{"compound": "ordered Ga0.25Al0.75N", "space_group": "No. 12", "system": "at a pressure of 8 GPa", "method": "DFT (r2SCAN)", "volume [Å³/atom]": 8}
{"compound": "Al4InAsSb4", "space_group": "No. 160", "system": "ε_[11-20] = +1.5%, uniaxial", "method": "DFT (r2SCAN)", "mean transverse strain [%]": -0.373}
{"compound": "NbScSr2O6", "space_group": "No. 225", "method": "r2SCAN+D3(BJ)-ATM", "remark": "doubtful", "hole mass (harmonic mean over directions) [m_e]": 1.300}
{"compound": "Al4MgY", "space_group": "No. 216", "method": "WC", "formation energy [eV/atom]": -0.3}